First-principles data

CCSD(T)//ωB97X-D3(BJ) run on dissociative electron attachment to gas-phase TiH₂Cl yielding TiHCl⁻ + H (remark: not checked against measurements; a ground state's spin is unsure) finished: thermodynamic threshold (T = 0 K) = 1.76 eV
PBE0-D3(BJ)//ωB97X-D3(BJ) run on dissociative electron attachment to gas-phase SiCl₃(NCO) yielding SiCl₂(NCO)⁻ + Cl (remark: not checked against measurements) finished: thermodynamic threshold (T = 0 K) = 1.86 eV